First-principles data

gaseous B(OH)3⁺, doublet, cation of: trihydroxyborane by ωB97X-D3(BJ) → shortest center-to-ligand B-O distance 1.301 angstrom, longest B(center)–O(ligand) distance 1.414 angstrom, minimum bond angle θ(O–B–O) 99 °, maximum bond angle θ(O-B-O) 134 °